First-principles data

pseudocubic Si3P4 [P-43m], (110) surface by r2SCAN → γ_surf 0.99 J/m²
Ir₃Ti₄W(211) surface [Im3̄m, #229] by r2SCAN → γ_surf 2.61 J/m²
Ga₆Mg₅(101) surface [Cmmm, #65] by r2SCAN → γ_surf 0.76 J/m²
wurtzite GaP [P63mc], (10-13) surface by r2SCAN → γ_surf 1.01 J/m²; vs experimental value: GaP (F-43m): surface energy 2 J/m² (single crystal, (111) face, indentation bend fracture)